First-principles data

According to optB86b-vdW, Fe₂Co₃Ni₃ in Pmmm has a computed band-gap energy of 0.0 eV.